{"formula": "orthorhombic Sc2Co2In", "sg": "Immm, No. 71", "xc": "DFT-r2SCAN", "Co–Co nearest-neighbor distance [angstrom]": 2.21, "NN Co–In separation [angstrom]": 2.65, "NN Sc–Co separation [angstrom]": 2.70}
{"formula": "VSbO4", "sg": "P21/c", "xc": "DFT-r2SCAN", "C44 [GPa]": 144, "C55 [GPa]": 112, "C66 [GPa]": 182, "C15 [GPa]": 37.6, "C25 [GPa]": -22.6, "C35 [GPa]": 35.2}